orthorhombic KNa2LiBr4 (Cmcm)
functional: r2SCAN+rVV10
energy above hull: 17 meV/atom
cohesive energy: 3.15 eV/atom
density: 3.13 g/cm³

tetragonal La2HfRh4As3 (P-4m2)
functional: r2SCAN meta-GGA
mean Bader basin volume (La): 20.8 Å³
mean Bader basin volume (Hf): 14.8 Å³
mean Bader basin volume (Rh): 19.5 Å³
mean Bader basin volume (As): 18.9 Å³